DFT results

C on B's site next to a vacancy of B in BN (space group F-43m) (charge -1, spin 1/2, about Cs symmetry, nucleus: C with 4 N at 1.40 to 1.55 Å, part of the defect, 4.05 Å from the atom with the most spin) was studied in HSE06, where its smallest-magnitude principal value of the ¹³C hyperfine tensor equals 0.38 MHz, its ¹³C hyperfine principal value A2 (intermediate in magnitude) equals 0.40 MHz, its largest-magnitude principal value of the ¹³C hyperfine tensor equals 1.51 MHz and its core-polarization correction to the ¹³C Fermi-contact hyperfine coupling equals -0.10 MHz.

Within HSE06, a pair made of a carbon self-interstitial and substitutional aluminum in cubic diamond (C) (charge 0, spin 1/2, about C1 symmetry, nucleus: C with 4 C at 1.42 to 1.57 Å and 1 Al at 2.24 Å, 2.2 Å from the atom with the most spin) is found to have a smallest-magnitude principal value of the ¹³C hyperfine tensor of 51.5 MHz, a ¹³C hyperfine principal value A2 (intermediate in magnitude) of 52.5 MHz, a largest-magnitude principal value of the ¹³C hyperfine tensor of 66.1 MHz and a core-polarization correction to the ¹³C Fermi-contact hyperfine coupling of -3.12 MHz.

Within HSE06, C on Si's site next to N on C's site in 4H-SiC (space group P63mc) (4H polytype, charge 0, spin 1/2, on the hexagonal site of C and the quasi-cubic site of Si, about Cs symmetry, nucleus: C with 4 Si at 1.88 to 1.90 Å, 4.41 Å from the atom with the most spin) is found to have a smallest-magnitude principal value of the ¹³C hyperfine tensor of 15.8 MHz, a ¹³C hyperfine principal value A2 (intermediate in magnitude) of 16.0 MHz, a largest-magnitude principal value of the ¹³C hyperfine tensor of 21.2 MHz and a core-polarization correction to the ¹³C Fermi-contact hyperfine coupling of -1.45 MHz.